Calculations on the neutral Sn vacancy in Cu₂ZnSnS₄ (CZTS) (I-4, #82) (32-atom cell, chemical potentials of the pure elements) with PET-OMat-S (machine-learned potential) yield an E_form of 3.13 eV.
With GGA-PBEsol, we obtain for a neutral Te-on-Se antisite (site 1 of 2) in a sheet of MoSeTe (36-atom cell, chemical potentials of the pure elements) an E_form of 0.45 eV.
Calculations on a neutral N-on-P antisite in Ga₂NP (R3m, #160) (28-atom cell, chemical potentials of the pure elements) with PET-MAD-S 1.6 (machine-learned potential) yield an E_form of -0.55 eV.
Calculations on a neutral In-on-P antisite (site 5 of 6) in In2Ga3AlP6 (P3m1) (36-atom cell, from the pure elements) with GGA-PBEsol yield an E_form of 3.60 eV.
Calculations on a neutral As-on-Ge antisite in BeGeAs2 (P3m1) (36-atom cell, from the pure elements) with GGA-PBEsol yield an E_form of 0.89 eV.
Calculations on a neutral native As interstitial in lautite (CuAsS) (24-atom cell, chemical potentials of the pure elements) with r2SCAN+D3(BJ) (remark: doubtful: it includes the strain energy of another functional's geometry) yield an E_form of 2.19 eV.
With DFT-LDA, we obtain for the neutral Ge vacancy (site 1 of 3) in Ge₃Si₃N₈ (Pm, #6) (28-atom cell, chemical potentials of the pure elements) (remark: doubtful: it includes the strain energy of another functional's geometry) an E_form of 9.16 eV.
With SevenNet-l3i5 (machine-learned potential), we obtain for a neutral P interstitial in GaP (R-3m) (28-atom cell, Ga-rich) an E_form of 2.28 eV.
Calculations on a neutral Ge vacancy (site 2 of 2) in R8 germanium (32-atom cell, chemical potentials of the pure elements) with GGA-PBEsol yield an E_form of 1.31 eV.
With GGA-PBE, we obtain for the neutral P vacancy in Mg₄P₂Se (P4/mmm, #123) (28-atom cell, chemical potentials of the pure elements) an E_form of 0.14 eV.
With rVV10, we obtain for a neutral Sn-on-Ge antisite (site 4 of 4) in SnGe3S2Se2 (Pm) (32-atom cell, from the pure elements) an E_form of -0.32 eV.
With GGA-PBE, we obtain for a neutral P-on-As antisite in Sc₂AsPO₈ (I-4m2, #119) (48-atom cell, chemical potentials of the pure elements) an E_form of -3.90 eV.
With r²SCAN, we obtain for a neutral Te interstitial in Sn3SeTe2 (P-3m1) (24-atom cell, from the pure elements) an E_form of 2.52 eV.
Calculations on the neutral In vacancy (site 2 of 6) in In₆P₅Sb (P1, #1) (36-atom cell, chemical potentials of the pure elements) with r²SCAN (remark: doubtful: it includes the strain energy of another functional's geometry) yield an E_form of 2.61 eV.
Calculations on the neutral P vacancy (8-fold site) in monoclinic tungsten diphosphide (P-rich case, periodic cell with 36 atoms) with PET-OMat-S (machine-learned potential) yield an E_form of 1.78 eV.
Calculations on the neutral Sb vacancy (site 3 of 3) in In₃GaAl₂Sb₆ (P-4m2, #115) (24-atom cell, chemical potentials of the pure elements) with GGA-PBEsol yield an E_form of 2.33 eV.
Calculations on a neutral In-on-Al antisite in ScInAlN₃ (P3m1, #156) (24-atom cell, chemical potentials of the pure elements) with DFT-LDA yield an E_form of 3.31 eV.
With GGA-PBE, we obtain for a neutral O interstitial in CSi₂ (P3m1, #156) (C-rich case, periodic cell with 24 atoms) (remark: doubtful: it includes the strain energy of another functional's geometry) an E_form of -3.69 eV.
With PET-OMat-S (machine-learned potential), we obtain for the neutral Ga vacancy (site 6 of 6) in Ga₃PAs₂ (P3m1, #156) (36-atom cell, chemical potentials of the pure elements) an E_form of 3.14 eV.
Calculations on the neutral P vacancy in SrSnP (P4/nmm, #129) (24-atom cell, chemical potentials of the pure elements) with PET-OMat-S (machine-learned potential) yield an E_form of 1.02 eV.
With optB88-vdW, we obtain for the neutral Hf vacancy in HfTiVN₃ (P3m1, #156) (24-atom cell, chemical potentials of the pure elements) (remark: doubtful: it includes the strain energy of another functional's geometry) an E_form of 1.82 eV.
Calculations on a neutral native Ti interstitial in HfTi₃O₈ (C222, #21) (36-atom cell, chemical potentials of the pure elements) with WC (remark: doubtful: it includes the strain energy of another functional's geometry) yield an E_form of -1.01 eV.
With GGA-PBE, we obtain for a neutral Pt vacancy in BaPtSi (P213) (24-atom cell, from the pure elements) an E_form of 3.00 eV.
With rev-vdW-DF2, we obtain for a neutral Ge-on-C antisite (site 3 of 4) in Si₅C₄Ge (Cm, #8) (30-atom cell, chemical potentials of the pure elements) (remark: doubtful: it includes the strain energy of another functional's geometry) an E_form of 3.37 eV.